Simulation summary

According to r2SCAN ΔSCF on r2SCAN+rVV10 geometries, a surface O atom (bonded to H and Hf, and to Ta of the adsorbate; donating an H bond to O; 0.3 Å above the adsorbate-free surface's top heavy atom) beside intact adsorbed TaF5 on hydroxylated monoclinic HfO2(-111), with 2.3 terminal OH and 2.3 bridging OH per nm² (coverage 0.76 per nm²) (remark: its lab check passed, but had no case like this; partly dissociated, with a bond stretched by over 18%; a bond of the surface opens) has an O 1s binding energy (referenced to the vacuum level of the adsorbate-free surface, calibrated to one measured line) of 536.64 eV, an E_B(O 1s) − E_B(substrate O 1s) of 1.44 eV, an initial-state O 1s chemical shift referenced to the substrate signal of 0.52 eV and a final-state component of the O 1s CLS (referenced to the substrate line) of 0.92 eV. At the GGA-PBEsol level, the band of the rock of CH3 bonded to N (mixed with the bend of OH bonded to two Al; the 2nd highest in wavenumber of 3 such; 2 modes per cell) at the reacting site before the step O-H* + O-SiMe2(NMe2)* → (O)2SiMe2* + HNMe2 (earlier: SiMe2(NMe2)2 binds at O-H and loses NMe2 as HNMe2) on hydroxylated α-Al2O3(0001) slab bearing 15.3 bridging OH per square nanometer of surface (1.4 nm² cell) (remark: such values missed their lab check in r2SCAN+rVV10) shows an intensity-weighted ⟨ν̃_harm⟩ of 1154 cm-1. At the RPBE//r2SCAN+rVV10 level, the etch step Cl(g) → Cl (on the site's own Ge), with none of the surface's bonds parted, though Ge-Ge is stretched to 3.0 Å (the first reaction of Cl• near the Ge-Si dimer bond of (*Ge)2(*SiCl)GeCl) on (100)-(2×1) Si0.5Ge0.5 with one Cl on each dimer atom (at a site where one Ge atom starts bonded to Cl at 2.16, Ge at 2.44, Ge at 2.45, Si at 2.47 Å, 1.22 nm² cell) (remark: r2SCAN+rVV10 missed its lab check on barriers; another bond may react more easily; its electronic state is in doubt; one random arrangement of the alloy; semilocal DFT tends to lower or remove radicals' barriers; the etchant has already bound at the start; the saddle may be that of another motion) shows an E_TS − E_IS of 0.22 eV. At the rev-vdW-DF2 on r2SCAN+rVV10 geometries level, the reaction Si-C + CH3OH → Si-OCH3 + H-C of one molecule with one Si-C bond in amorphous SiC:H dielectric whose H atomic fraction is 42% (represented by Si40C44H60) (at one 1.91 Å bond picked for a low transition state, with the attacked Si bonded to 1 H and 3 C, and the leaving C to 1 H and 3 Si at angles of 101°, 103° and 131° to the bond) (remark: the same calculation in r2SCAN+rVV10 missed its lab check on reaction energies; the glass is a bond-switching model) shows a reaction energy ΔE referenced to the isolated molecule and the bare glass, negative if favorable of -1.09 eV. According to RPBE on r2SCAN geometries, the sulfur recoil atom in MoS2 (molybdenum disulphide) (2H polytype, bonded to 3 Mo, 150-atom cell at 0 K, at r2SCAN+rVV10's lattice, kicked about 3° off [10-10], 65° from pointing at a bonded neighbour, on a line that passes 1.4 Å from the Mo atom 3.7 Å ahead, one trajectory after a recoil of 15.7 eV) (remark: not checked against measurements) has an excess potential energy ΔE_pot over the pristine lattice at the trajectory's highest-energy snapshot of 12.84 eV. According to r2SCAN on r2SCAN+rVV10 geometries, an O atom (in C4H11O3Si; bonded to C and Si) of the adsorbed product of the step O-Si(OEt)3* + H2O → O-Si(OH)(OEt)2* + EtOH (earlier: Si(OEt)4 binds at O-H and loses OEt as EtOH) on amorphous InGaZnO4 with 6.9 OH groups/nm² (coverage 0.86 per nm²) (remark: one small patch, and a learned potential made the glass; the surface is metastable, as it has a lower form; the product may have lower forms) has a Q_Bader of O (ground state) of -1.38 e, a final-state Bader charge of O, including the core-hole charge of -0.77 e and a change in adsorbate Bader electron population from the ground state to the core-hole state (overestimates electron transfer) of 0.12. At the G0W0@ωB97X-D3(BJ)//ωB97X-D3(BJ) level, gaseous VH(vinyl)3 (name: hydridotrivinylvanadium) (remark: not checked against measurements) shows a binding energy of occupied level 19 counted down from the HOMO, degenerate levels counted once of 19.2 eV, a binding energy of occupied level 20 counted down from the HOMO, degenerate levels counted once of 23.2 eV and a binding energy of occupied level 21 counted down from the HOMO, degenerate levels counted once of 24.6 eV. According to HISS, the F_O defect in rutile titania (P4_2/mnm, No. 136) (net spin 0 μB at charge +1 and 1 μB at charge 0) (remark: depends on the cell's size; the host also self-traps holes; such barriers missed their lab check, and real ones can be far lower) has a classical hole trapping barrier from configuration-coordinate potential energy curves, defect charge 0 before capture of 1.18 eV. At the r²SCAN level, Ag on Mo's site in Mo2C (Pbcn) (remark: not checked against measurements) shows a defect formation energy of dissolved Ag, chemical potentials fixed by bulk Ag and bulk Mo of 2.80 eV. According to transition-state theory on PBEsol with r2SCAN+rVV10's prefactor, a single Ni adatom on 1.5% biaxially tensile-strained Au(111) (remark: not checked against measurements; only a scale, as the barrier is under 3 kT) has a Γ_hop per path in the easiest direction at 400 °C of 2.3e+11 s⁻¹. At the RPBE on rescaled r2SCAN geometries level, the I–vacancy complex in Al (aluminum) (Fm-3m, No. 225) (remark: not checked against measurements; the small cell strains the interstitial, raising its energy) shows a log10 of the vacancy-to-host-atom ratio at which half of the iodine is trapped at 100 °C of -43.5, a log10 of the vacancy-to-host-atom ratio at which half of the iodine is trapped at 400 °C of -23.6 and a log10 of the vacancy-to-host-atom ratio at which half of the iodine is trapped at 800 °C of -14.4. According to TASK on r2SCAN geometries, R3m InGaZnO4 with 11.1% of the Zn atoms replaced by Tl (1.4×10²¹ cm⁻³) (crystal with Ga and Zn in separate layers, periodic array of neutral dopants, at the undoped r2SCAN lattice, no spin-orbit coupling) (remark: not checked against measurements; its carriers are neither clearly free nor bound) has a ΔE_V on doping (host-core aligned) of -0.044 eV, a valence-band-edge spectral weight after doping of 94 %, a Tl character of the VBM of 1.0 % and an energy of the minority-spin valence band edge relative to the majority-spin edge of 0.036 eV.